Ce1 Cs2 La2 Se6 (C2/m)
functional: r2SCAN+rVV10
Pugh's ductility index (B/G): 1.87
longitudinal elastic wave velocity (v$_l$): 3.23 km/s
transverse speed of sound: 1.81 km/s
v$_m$: 2.01 km/s
Debye temperature (Θ$_D$): 179 K
theoretical minimum κ$_L$: 0.34 W/(m K)

Ca2 Ge1 Pt1 Si2 (Fmmm)
functional: r²SCAN
remark: metallic, and in good metals electrons carry most of the heat
Pugh's ductility index (B/G): 1.61
longitudinal elastic wave velocity (v$_l$): 5.16 km/s
transverse speed of sound: 3.01 km/s
v$_m$: 3.34 km/s
Debye temperature (Θ$_D$): 359 K
theoretical minimum κ$_L$: 0.81 W/(m K)

Fe1 Ir1 Pt1 Ta1 (Pmmm)
functional: r²SCAN
remark: metallic, and in good metals electrons carry most of the heat
Pugh's ductility index (B/G): 1.85
longitudinal elastic wave velocity (v$_l$): 5.03 km/s
transverse speed of sound: 2.82 km/s
v$_m$: 3.14 km/s
Debye temperature (Θ$_D$): 383 K
theoretical minimum κ$_L$: 1.0 W/(m K)

Ge1 P1 Se2 Y4 (P2/m)
functional: r²SCAN
remark: metallic, and in good metals electrons carry most of the heat
Pugh's ductility index (B/G): 1.47
longitudinal elastic wave velocity (v$_l$): 5.34 km/s
transverse speed of sound: 3.19 km/s
v$_m$: 3.53 km/s
Debye temperature (Θ$_D$): 363 K
theoretical minimum κ$_L$: 0.78 W/(m K)

Sc1 Sr1 Zn4 (P6/mmm)
functional: r²SCAN
remark: metallic, and in good metals electrons carry most of the heat
Pugh's ductility index (B/G): 1.60
longitudinal elastic wave velocity (v$_l$): 4.51 km/s
transverse speed of sound: 2.63 km/s
v$_m$: 2.92 km/s
Debye temperature (Θ$_D$): 316 K
theoretical minimum κ$_L$: 0.72 W/(m K)

C$_{14}$H$_{26}$Mo$_2$N$_3$NaO$_{17}$ (P1)
functional: r2SCAN+U+rVV10
Pugh's ductility index (B/G): 2.15
longitudinal elastic wave velocity (v$_l$): 3.94 km/s
transverse speed of sound: 2.11 km/s
v$_m$: 2.36 km/s
Debye temperature (Θ$_D$): 338 K
theoretical minimum κ$_L$: 1.1 W/(m K)

AuTiS2 (R-3m)
functional: r²SCAN
remark: metallic, and in good metals electrons carry most of the heat
Pugh's ductility index (B/G): 2.47
longitudinal elastic wave velocity (v$_l$): 4.55 km/s
transverse speed of sound: 2.33 km/s
v$_m$: 2.61 km/s
Debye temperature (Θ$_D$): 292 K
theoretical minimum κ$_L$: 0.72 W/(m K)

Ca3Ga2Ge4 (C2/m)
functional: r²SCAN
remark: metallic, and in good metals electrons carry most of the heat
Pugh's ductility index (B/G): 1.69
longitudinal elastic wave velocity (v$_l$): 4.66 km/s
transverse speed of sound: 2.68 km/s
v$_m$: 2.97 km/s
Debye temperature (Θ$_D$): 315 K
theoretical minimum κ$_L$: 0.71 W/(m K)

RuIrPd (P3m1)
functional: r²SCAN
remark: metallic, and in good metals electrons carry most of the heat
Pugh's ductility index (B/G): 2.22
longitudinal elastic wave velocity (v$_l$): 5.40 km/s
transverse speed of sound: 2.86 km/s
v$_m$: 3.20 km/s
Debye temperature (Θ$_D$): 393 K
theoretical minimum κ$_L$: 1.1 W/(m K)

B6 Cr2 V1 (P6/mmm)
functional: r²SCAN
remark: metallic, and in good metals electrons carry most of the heat
Pugh's ductility index (B/G): 1.13
longitudinal elastic wave velocity (v$_l$): 10.2 km/s
transverse speed of sound: 6.52 km/s
v$_m$: 7.17 km/s
Debye temperature (Θ$_D$): 1076 K
theoretical minimum κ$_L$: 3.3 W/(m K)

lithium hafnate (Li$_2$HfO$_3$) (C2/c)
functional: r²SCAN
Pugh's ductility index (B/G): 1.65
longitudinal elastic wave velocity (v$_l$): 5.56 km/s
transverse speed of sound: 3.22 km/s
v$_m$: 3.57 km/s
Debye temperature (Θ$_D$): 495 K
theoretical minimum κ$_L$: 1.4 W/(m K)

Ir1 Sc1 Ti1 Zn1 (F-43m)
functional: r²SCAN
remark: metallic, and in good metals electrons carry most of the heat
Pugh's ductility index (B/G): 3.09
longitudinal elastic wave velocity (v$_l$): 4.84 km/s
transverse speed of sound: 2.30 km/s
v$_m$: 2.59 km/s
Debye temperature (Θ$_D$): 305 K
theoretical minimum κ$_L$: 0.82 W/(m K)

caesium trifluoromethoxide (CsCOF$_3$) (P2$_1$/c)
functional: r²SCAN
Pugh's ductility index (B/G): 3.38
longitudinal elastic wave velocity (v$_l$): 2.54 km/s
transverse speed of sound: 1.17 km/s
v$_m$: 1.32 km/s
Debye temperature (Θ$_D$): 149 K
theoretical minimum κ$_L$: 0.39 W/(m K)

Ca2 Ir12 Si7 (P-6)
functional: r²SCAN
remark: metallic, and in good metals electrons carry most of the heat
Pugh's ductility index (B/G): 2.50
longitudinal elastic wave velocity (v$_l$): 5.14 km/s
transverse speed of sound: 2.63 km/s
v$_m$: 2.94 km/s
Debye temperature (Θ$_D$): 356 K
theoretical minimum κ$_L$: 0.96 W/(m K)

2H-vanadium disulfide
functional: r2SCAN+rVV10
Pugh's ductility index (B/G): 1.67
longitudinal elastic wave velocity (v$_l$): 4.95 km/s
transverse speed of sound: 2.85 km/s
v$_m$: 3.17 km/s
Debye temperature (Θ$_D$): 362 K
theoretical minimum κ$_L$: 0.87 W/(m K)

Cr1 Ga2 Pd4 Sc1 (P4/mmm)
functional: r²SCAN
remark: metallic, and in good metals electrons carry most of the heat
Pugh's ductility index (B/G): 3.33
longitudinal elastic wave velocity (v$_l$): 4.77 km/s
transverse speed of sound: 2.21 km/s
v$_m$: 2.49 km/s
Debye temperature (Θ$_D$): 299 K
theoretical minimum κ$_L$: 0.83 W/(m K)